Simulation summary

## tetragonal Ba<sub>3</sub>In<sub>2</sub>O<sub>6</sub>(001)/trigonal CaMg<sub>2</sub>As<sub>2</sub>(10-11) interface
r²SCAN+rVV10 results
work of separation: 1.16 J/m²
shortest distance across: 1.96 Å
interface dipole: -1.34 eV